First-principles data

Crystal	System	Theory	Remark	Lowest removal energy found among the sites, with any ligands supplied by the surface [eV]
Si(100) 2×1 with both atoms of every dimer bearing one Cl, and F in place of 3.4 Cl per nm²	removal of one surface atom as SiF4(g), in-plane supercell area: 1.18 nm2	HSE06//r2SCAN+rVV10	not checked against measurements; an upper bound	4.80